Simulation summary

Crystal; System; Functional; Remark; Result
N on O's site in a stack of amorphous HfO2 between TiN(001) electrodes with 5.2 more O per nm²; 2.1 Å from the electrode's outer plane at interface 1, at a site bonded to 1 Hf + 1 Ti, 8.6×10¹³ per cm²; r2SCAN meta-GGA; one site in one model; "Bader electron transfer from the defect to the electrode -0.09; shortest bond length of the N atom, to Ti 1.74 angstrom; q_B(N), the net Bader charge -1.41 e"
vacancy on an O site in an Mo(110)/a-Al2O3/Mo(110) stack enriched by 6.2 O atoms per square nanometre; 5.9 angstrom from the electrode's outer atomic plane at interface no. 2, inside non-crystalline Al2O3, bonding partners 3 Al, 8.9×10¹³ per square centimetre; HSE06 hybrid DFT; "one site in one model; unstable Bader basins"; Bader electron transfer from the defect to the electrode 0.01
interstitial C in a stack of monoclinic ZrO2(010) between TiN(001) electrodes with 5.5 more O per nm²; 1.3 Å from the electrode's outer plane at interface 1, 9.2×10¹³ per cm²; r2SCAN meta-GGA; one site in one model; "Bader electron transfer from the defect to the electrode 1.62; shortest bond length of the C atom, to O 1.28 angstrom; q_B(C), the net Bader charge 2.04 e"
H on O's site in a stack of orthorhombic Hf0.5Zr0.5O2 between TiN(111) electrodes with 5.6 more O per nm²; 1.9 Å from the electrode's outer plane at interface 1, at a site bonded to 2 Hf + 3 Ti, 6.3×10¹³ per cm²; r2SCAN meta-GGA; one site in one model; "Bader electron transfer from the defect to the electrode 0.21; shortest bond length of the H atom, to Hf 1.98 angstrom; q_B(H), the net Bader charge -0.69 e"